First-principles data

Q: What does rVV10 give for TiGaO3 (R3c, no. 161) (remark: doubtful: it includes the strain energy of another functional's geometry)?
A: The formation energy per atom is -2.41 eV atom⁻¹.

Q: What does GGA-PBEsol give for PbZrO3 (Pbam, no. 55)?
A: The formation energy per atom is -2.54 eV atom⁻¹.

Task: estimate the r²SCAN result for Ba2MgZn3Si4 (P-4m2).
Answer: formation energy per atom -0.31 eV atom⁻¹

Q: What does optB88-vdW give for Nb2CrMo3 (R-3m, no. 166) (remark: doubtful: it includes the strain energy of another functional's geometry)?
A: The formation energy per atom is 0.09 eV atom⁻¹.

Task: estimate the WC result for SrAu2SiSe4 (I222) (remark: doubtful: it includes the strain energy of another functional's geometry).
Answer: formation energy per atom -0.66 eV atom⁻¹

Task: estimate the GGA-PBEsol result for Hf4TiC2N3 (Immm).
Answer: formation energy per atom -1.54 eV atom⁻¹

Q: What does HSE give for RhAl2Cu2 (P4/m) (remark: doubtful: it includes the strain energy of another functional's geometry)?
A: The formation energy per atom is -0.51 eV atom⁻¹.

Q: What does DFT-LDA give for ScGeTe3 (P2_1/m, no. 11) (remark: doubtful: it includes the strain energy of another functional's geometry)?
A: The formation energy per atom is -0.58 eV atom⁻¹.